Computed values

| compound | space group | case | theory | remark | result |
|---|---|---|---|---|---|
| amorphous SiOCN with 11% H (modelled as Si40O40N18C10H14) | - | reaction Si-N + NH3 → Si-NH2 + H-N of one molecule with one Si-N bond, at one 1.77 Å bond picked as typical, with the attacked Si bonded to 1 O, 2 N and 1 C, and the leaving N to 3 Si at angles of 107° and 122° to the bond | r²SCAN+rVV10 | barely checked against measurements; the glass is a bond-switching model; other bonds change too; probably about 0.2 eV too low, to judge by coupled cluster on molecules; includes the molecule's move from another atom, where it may react more easily; leaves out any barrier to the bond's final parting | E_act with respect to the molecule's most favorable state next to the bond 1.99 eV |
| baddeleyite-type HfO2 | - | point defect Cr(Hf), Q = +2, S = 1, ~C1 | HSE06 | a lower, rearranged state exists | total spin-up minus spin-down population of the Cr atoms 1.17 electrons; total spin-up minus spin-down population of the Hf atoms -0.01 electrons; total spin-up minus spin-down population of the O atoms 0.84 electrons |
| nitrogen-doped 2H-MoSe2 (P63/mmc) at a doping concentration of 2.0×10²¹ cm⁻³ (6.25% of Se sites) | - | layered bulk, periodic dopants (q = 0), undoped r2SCAN+rVV10 cell, w/o SOC | TASK on r²SCAN+rVV10 geometries | not checked against measurements; its carriers are neither clearly free nor bound; the valence band edge is ill-defined | theoretical mean energy of the lowest impurity band in the gap (above the valence band edge) 0.08 eV; theoretical bottom of the lowest impurity band in the gap (above the valence band edge) -0.35 eV; theoretical top of the lowest impurity band in the gap (above the valence band edge) 1.13 eV; filling of the lowest impurity band in the gap 50 %; share on N of the lowest impurity band in the gap 9.0 %; share on N's neighbors of the lowest impurity band in the gap 64 % |
| F adsorbed on clean Cu(110), coverage 11.2 nm⁻² | - | reaction HF(g) → F(surface) + 1/2 H2(g), A = 0.72 nm² per surface cell | r²SCAN+rVV10 | this method missed its lab check; a rebuilt layer, which a real surface needn't reach | mean ΔE_rxn from zero up to this coverage -0.32 eV |
| the reaction Ti(NH3)CpCl2* → Ti(NH2)CpCl2* + H* on N/Ti-terminated TiN(100) | - | - | rev-vdW-DF2 | this method puts whole depositions too far uphill | reaction energy E_rxn, non-interacting separate adsorbates -0.54 eV |
| SiO2 on the polar faces of 4H-SiC | - | Si atom (bonded to 2 O at 1.61 to 1.68 Å and 1 C at 1.88 Å; 1.5 Å from the defect's centre; 1.1 Å into the amorphous SiO2 from the interface at the C face (000-1) of 4H-SiC) at an O vacancy (charge 0; 1.7 Å into the amorphous SiO2 from the interface at the C face (000-1) of 4H-SiC) in a stack | r²SCAN ΔSCF on HSE06 geometries | atoms' shifts narrowly missed their lab check; one small model of the interface; the frozen core made Si's shifts 12% too large in test molecules; includes this model's interface dipole | Si 2p CLS vs. the mean BE inside defect-free 4H-SiC 1.25 eV |
| formation of W(CH3O)(OH)Cl4 from WOCl4 and CH3OH via gas-phase addition | - | - | transition-state theory with Eckart tunneling on PW6B95-D3(BJ)//ωB97X-D3(BJ) (ωB97X-V for some structures) | not checked against measurements; may be far slower at low pressure | base-10 logarithm of the limiting high-pressure rate constant k_∞ in cm³ molecule⁻¹ s⁻¹ at 100 °C -22.8; base-10 logarithm of the limiting high-pressure rate constant k_∞ in cm³ molecule⁻¹ s⁻¹ at 200 °C -21.2; base-10 logarithm of the limiting high-pressure rate constant k_∞ in cm³ molecule⁻¹ s⁻¹ at 300 °C -20.0; base-10 logarithm of the limiting high-pressure rate constant k_∞ in cm³ molecule⁻¹ s⁻¹ at 400 °C -19.1 |
| O_i in the Ru(0001)/a-SiO2/Ru(0001) stack with 1.1 excess O per nm² | - | 1.2 Å from the outermost atomic plane of the electrode at interface 1, 10.5×10¹³ cm⁻² | LAK | one site in one model | number of electrons transferred from the defect to the electrode (Bader) -0.95; q_B(O), the net Bader charge -0.96 e |
| otherwise hydrogen-saturated 2×1 silicon (001) surface | - | band of the C-Si stretch of SiH2 bonded to C and Cl (mixed with the skeletal bend at C bonded to four Si; one mode per cell) at the reacting site after the step SiH2Cl2(g) → SiH2Cl* + Cl* (at the two atoms of one dimer (bare Si and bare C)), A_cell = 2.4 nm² | rev-vdW-DF2 | the product may have lower forms | ⟨d⟩ of the stretching bonds 1.897 Å |
| Cl adsorbed on clean Ag(100), coverage 12.0 nm⁻² | - | removal of one surface atom as Ag(g), A = 1.33 nm² per surface cell | r²SCAN+rVV10 | not checked against measurements; a rebuilt layer, which a real surface needn't reach; an upper bound | ΔE_removal at the most favorable site found, with any ligands drawn from the surface 3.08 eV |
| 4H-SiC(0001) surface with each topmost Si atom terminated by one H atom | - | etch step (*C)3SiH + H2O(g) + H2O(g) → (*C)3Si(OH) + H2(g) + H2O(g) (H2O replacing H, with a second H2O as the proton's relay), 0.98 nm² slab model | r²SCAN+rVV10 | on the hexagonally stacked one of this polytype's two terraces | TS imaginary frequency (lower bound) 901 cm^-1 |
| clean Ir(111) surface | - | B atom (in BH; bonded to H, and to 3 Ir of the surface) of reacted BH3 (split into BH (on Ir) and 2 × H (on Ir)), areal coverage of 0.98 per square nanometer | PBEsol ΔSCF on r²SCAN+rVV10 geometries | not checked against measurements; other products may be lower | XPS chemical shift of B 1s vs. B bonded to 3 H in BH3(g) (adsorbate-free surface work function added) -3.80 eV |
| gaseous Ta(OEt)4⁻ | - | anion of: tetraethoxotantalum | ωB97M-V//ωB97X-D3(BJ) | - | spin multiplicity of the ground state 1 |
| amorphous Ga-Zn-O with Ga:Zn = 1:2 | - | Ga atom (neighbours O at 1.87, 1.92 and 2.02 Å; H at 1.55 Å; nearest metal Zn at 2.82 Å; 1.55 Å from the defect) at an O vacancy holding one H (charge +1; as H on metal; the missing O was bonded to 2 Ga and 1 Zn; nearest metals Ga at 1.7 Å, Zn at 2.9 Å, Ga at 3.0 Å, Zn at 3.4 Å and Zn at 3.4 Å) | r²SCAN ΔSCF | not checked against measurements; a learned potential made the glass; without the cell's charged background, about 0.2 eV higher per unit of positive charge | Ga 2p XPS binding energy shift vs. the mean over Ga atoms in the defect-free film 0.23 eV |
| OH/NH-terminated β-Si3N4(0001) (6.0 OH/nm², 6.0 NH/nm²) | - | etch step (*N)2SiF2 + H2O(g) → (*N)SiF2(OH) + *NH (H2O breaking the Si-N back bond; once the site has reacted with 1 HF; the site also has a dative bond to *NH2), 1.50 nm² slab model | r²SCAN+rVV10 | the surface is metastable, as it has a lower form | r(Si–O) (newly formed bond, product) 1.73 Å; r(N–H) (newly formed bond, product) 1.02 Å |
| hexagonal La2O3 | P-3m1, No. 164 | point defect N(O), ground-state structure at each charge state q | HSE06 | not checked against measurements | relaxation volume in charge state 0 3.3 Å3 |
| a parallel bilayer of MoS2 sliding from AbA BcB to AbA CaC stacking | - | at +4% biaxial strain, sites lettered from the bottom, anions in capitals | LDA | the same calculation in r2SCAN+rVV10 missed its lab check | FK-model width of a shear domain boundary 3.01 nm |
| oxygen vacancy in 2:3:1 amorphous In-Ga-Zn oxide (In:Ga:Zn cation ratio) | - | model 1 (174 atoms/cell) | DD-PBE0 + transition-state theory with r²SCAN prefactors | a learned potential made the glass; not checked against measurements | base-10 logarithm of the defect diffusivity in cm²/s at 100 °C, Fermi energy at the conduction band edge, with trapping at charge 0 -28.7; base-10 logarithm of the defect diffusivity in cm²/s at 200 °C, Fermi energy at the conduction band edge, with trapping at charge 0 -22.8; base-10 logarithm of the defect diffusivity in cm²/s at 300 °C, Fermi energy at the conduction band edge, with trapping at charge 0 -18.9; base-10 logarithm of the defect diffusivity in cm²/s at 400 °C, Fermi energy at the conduction band edge, with trapping at charge 0 -16.2 |
| non-polar Pbcn phase of Hf0.5Zr0.5O2 with 12.5% of the cations replaced by Ga and 12.5% by Ta | - | zero external stress, random alloy modelled by one Hf12Zr12Ga4Ta4O64 SQS | r²SCAN+rVV10 | - | mean Ga charge state from Bader partitioning, positive for electron loss 2.04 e; mean Hf charge state from Bader partitioning, positive for electron loss 2.73 e; mean Zr charge state from Bader partitioning, positive for electron loss 2.70 e; mean Ta charge state from Bader partitioning, positive for electron loss 3.04 e; mean O charge state from Bader partitioning, positive for electron loss -1.34 e |
| bare Rh(111) | - | N atom (in C8H24N4Ta; bonded to 2 C and Ta; N-C 1.44 to 1.46 Å, N-Ta 2.04 Å) of reacted Ta(NMe2)5 (split into C8H24N4Ta (on Rh) and C2H6N (on Rh)), coverage 1.01 per nm² | PBEsol ΔSCF on r²SCAN+rVV10 geometries | its lab check passed, but had no case like this; other products may be lower | binding energy of the N 1s photoemission line (zero at the Fermi level, calibrated using one measured line) 398.07 eV |
| alpha-quartz SiO2 | P3221 | Os on Si's site, net spin 1 μB at charge +1 and 0 μB at charge 0 | DD-r²SCAN | the spin is unsure; such values missed their lab check | vertical PL energy, conduction band electron captured by the defect at q = +1 4.77 eV; vertical photoionisation energy for electron release from charge state 0 7.18 eV; vertical photoluminescence energy for hole capture at charge 0 3.40 eV; vertical excitation energy from the VBM to the defect level, initial charge state +1 5.82 eV |
| amorphous In-Ga-Zn oxide (In:Ga:Zn = 1:2:1) | - | O atom (of a hydroxyl; neighbours Ga at 1.86 Å (which has 5 O), In at 2.14 Å (6 O), In at 2.61 Å (4 O); H at 1.006 Å; 1.01 Å from the defect) at interstitial H (charge -1; as a hydroxyl; nearest metals Ga at 2.3 Å, In at 2.4 Å, Ga at 2.6 Å, Zn at 2.6 Å and In at 2.6 Å) | r2SCAN | such values missed their lab check; a learned potential made the glass; metals trap two of the electrons, and in HSE06 such forms are almost never as stable as charge +1; includes a lasting rearrangement of the glass | oxygen-17 quadrupolar coupling C_Q 4.39 MHz; EFG tensor asymmetry 0.67 |
| aqueous-phase silicon–oxygen bond scission by HF with H3O⁺ participation in silicon oxynitride modeled as the SiF3-OSi(NH2)3 cluster | - | 1 M pre-complexed etchant, +3 explicit H2O, associative route | r²SCAN-D4/SMD//B3LYP-D4 | this method missed its lab check; the change with temperature is unreliable | per-bond log10 TST rate (rate in s⁻¹) for 1 M preassociated etchant at T = 80 °C 7.6 |
| wurtzite GaN with B on 20.8% of the cation sites | - | stress-free, one quasi-random Ga38B10N48 cell | LDA | the same calculation in r2SCAN+rVV10 missed its lab check | high-frequency dielectric constant perpendicular to the c axis 5.58; optical dielectric constant along the c-axis 5.87 |
| interstitial F at the Σ5 (310)[001] symmetric tilt grain boundary in θ-CuAl2 | - | most energetically favourable site, 1 impurity atom per 0.91 nm² | r2SCAN | - | nearest Al neighbour distance from the F solute 1.76 Å; Voronoi volume of the F solute 13.9 Å3 |
| polar orthorhombic (Pca21) ZrO2 with Lu on 6.25% of the cation sites and Nb on 6.25% of the cation sites | - | stress-free, one quasi-random Zr28Lu2Nb2O64 cell, single domain, axis 1 the long one and 3 along the polarization as counted from fluorite | r2SCAN | not checked against measurements | C11 337 GPa; C22 378 GPa; C33 372 GPa; C23 123 GPa; C13 97 GPa; C12 127 GPa |
| SrTiO3 with the perovskite structure | - | (110) film at -2% biaxial strain, space group Imm2, pseudocubic axes a ≤ b | PBEsol | the same calculation in PBEsol on the r2SCAN+rVV10 structure missed its lab check | a-axis high-frequency permittivity ε_∞ 6.27; optical dielectric constant along the b axis 6.26; c-axis electronic dielectric constant 6.30 |
| amorphous Ga-Zn-O with Ga:Zn = 1:1 | - | O atom (bonded to 2 Ga and 2 Zn; 2.77 Å from the defect) at an O vacancy holding one H (charge -1; as H on metal; the missing O was bonded to 2 Ga and 2 Zn; nearest metals Ga at 1.3 Å, Zn at 1.8 Å, Zn at 2.1 Å, Zn at 3.2 Å and Zn at 3.4 Å) | r2SCAN | such values missed their lab check; a learned potential made the glass; metals trap two of the electrons, and in HSE06 such forms are almost never as stable as charge +1 | oxygen-17 quadrupolar coupling C_Q -3.13 MHz; EFG tensor asymmetry 0.56 |
| gaseous BH3(AsH3) | - | name: (arsine)trihydridoboron | binary-encounter-Bethe (BEB) theory on Hartree-Fock orbitals with an ωB97M-V threshold | not checked against measurements | total ionisation cross section σ_ion for 12 eV electrons 0.123 Å²; total ionisation cross section σ_ion for 15 eV electrons 1.20 Å²; total ionisation cross section σ_ion for 20 eV electrons 3.33 Å²; total ionisation cross section σ_ion for 30 eV electrons 6.12 Å²; total ionisation cross section σ_ion for 50 eV electrons 7.96 Å²; total ionisation cross section σ_ion for 70 eV electrons 8.09 Å² |
| unimolecular gas-phase decomposition of V(OH) to V + OH | - | - | B2GP-PLYP-D3(BJ)//ωB97X-D3(BJ) | not checked against measurements; a ground state's spin is unsure | D_0 4.25 eV |
| a parallel bilayer of WSi2N4 on MoSi2N4 in AbBcBbA BcCaCcB stacking | - | sites lettered from the bottom, anions in capitals, strained to a common lattice | HSE06 on r²SCAN+rVV10 geometries | not checked against measurements | theoretical electronic band gap 2.19 eV |
| alpha-Al2O3 | R-3c, No. 167 | Ge(Al)-H(i), charge 0, atom: Ge with 1 H at 1.48 Å and 6 O at 2.02 to 2.04 Å, part of the defect | r²SCAN ΔSCF | such values missed their lab check | Ge 2p BE shift referenced to the germanium-on-aluminum defect with charge +1 -1.22 eV; initial-state Ge 2p binding-energy shift with respect to the Ge_Al defect with charge +1 -0.95 eV; core-hole screening contribution to the Ge 2p binding-energy shift with respect to substitutional Ge_Al with charge +1 -0.27 eV |